| Crystal | Space group | Case | Method | Remark | Result |
|---|---|---|---|---|---|
| 4H-SiC | P63mc, no. 186 | V_Si-F_C complex, 4H polytype, charge 0, spin 1/2, on the hexagonal site of C and the quasi-cubic site of Si, about C1 symmetry, nucleus: Si with 4 C at 1.83 to 1.90 Å, 1.83 Å from the atom with the most spin, the highest in isotropic coupling's size of 3 such | HSE | - | ∫(ρ↑ − ρ↓) dV over the atom's Voronoi cell 0.007 electrons; PAW-sphere s spin population of the atom -0.004 electrons; atomic p spin population ρp (PAW sphere) -0.007 electrons; d-projected spin magnetization within the atom's PAW sphere 0.011 electrons |
| diamond cubic Si | Fd-3m | Re on Si's site, charge 0, spin 1/2, about D2d symmetry, nucleus: Si with 3 Si at 2.36 to 2.37 Å and 1 Re at 2.37 Å, 2.37 Å from the atom with the most spin, mean of 4 alike | r2SCAN on HSE06 geometries | a mean over unlike nuclei or directions | ∫(ρ↑ − ρ↓) dV over the atom's Voronoi cell 0.002 electrons |
| beta-Si3N4 | - | Ge_Si, charge -1, spin 1/2, about Cs symmetry, nucleus: Si with 4 N at 1.71 to 1.74 Å, 5.88 Å from the atom with the most spin, mean of 2 alike | PBEsol on HSE06 geometries | this charge is never the stable one | ∫(ρ↑ − ρ↓) dV over the atom's Voronoi cell 0.008 electrons |
| alpha-quartz SiO2 | P3221, no. 154 | Ga_Si, charge +1, spin 1, about C1 symmetry, nucleus: Si with 4 O at 1.58 to 1.69 Å, 1.69 Å from the atom with the most spin, the higher in isotropic coupling's size of 2 such | r2SCAN on HSE06 geometries | HSE06, which gave the structure, may spread the hole too far | ∫(ρ↑ − ρ↓) dV over the atom's Voronoi cell -0.015 electrons |
| m-HfO2 | - | C_O-C_O complex, charge -1, spin 1/2, on the O site with 4 Hf at a mean 2.20 Å and the O site with 3 Hf at a mean 2.08 Å, about C1 symmetry, nucleus: Hf with 6 O at 2.07 to 2.27 Å and 1 C at 2.35 Å, 3.7 Å from the atom with the most spin | r2SCAN on HSE06 geometries | - | ∫(ρ↑ − ρ↓) dV over the atom's Voronoi cell 0.053 electrons |